Cu3Ni (space group I4/mmm) by r²SCAN -> average volume per atom 11 Å³ per atom
CdHgS2 (space group R3m), -1.2% biaxial strain in the (0001) plane by PET-OMAD-S (machine-learned potential) -> strain energy per atom 2.210 meV per atom, direction-averaged in-plane stress σip (positive for tension) -1.157 GPa
AlGa5P6 (space group P3m1), [1-100] axis strained uniaxially by -0.5% by LDA -> calculated Eg^dir 1.253 eV
TiSiC2 (space group R3m) by PBEsol -> D_calc 3.582 g cm⁻³, mean distance to the closest neighbouring atom 1.927 Å, lattice parameter along the a axis 3.169 Å, c 15.99 Å, average of the 4 shortest interatomic distances from the Ti site 2.010 Å
SnGeSi10 (space group Cm) by r²SCAN -> heat of formation 0.1 eV per atom
ordered Sn0.75Si0.25O2 (space group R-3) by mBJ -> direction-averaged hole mass mh (harmonic mean) 2.463 m0
Si8C5Ge3 (space group Pm), under 10 GPa by GFN1-xTB (tight binding) -> average volume per atom 14 Å³ per atom
Hg4SSe2Te (space group Cm), on the lattice of Pb4SSe2Te by PBEsol -> mean distance to the closest neighbouring atom 2.639 Å, average of the 6 shortest interatomic distances from the Hg site 3.098 Å
WTi2VSi4 (space group Pmm2) by PBEsol -> electronic density of states near the Fermi level (within about 0.2 eV) 0.511 states/eV per atom
AgCrZrSe4 (space group P2/m) by r²SCAN (remark: doubtful: it includes the strain energy of another functional's geometry) -> heat of formation -1.0 eV per atom
HgS (mercury sulfide) (space group Cmcm) by PET-OMAD-S (machine-learned potential) (remark: doubtful: it includes the strain energy of another functional's geometry) -> heat of formation 0.0 eV per atom [experiment: HgS (P3121): formation enthalpy = -58.16 kJ/mol (298 K, red form)]
Ru3WO8 (space group P2/m), (001) in-plane biaxial strain of +4.5% by r²SCAN -> lattice parameter along the a axis 4.790 Å, b lattice parameter 3.192 Å, c 8.585 Å, D_calc 7.781 g cm⁻³, mean distance to the closest neighbouring atom 1.944 Å, shortest O–neighbor distance in the first coordination shell 1.905 Å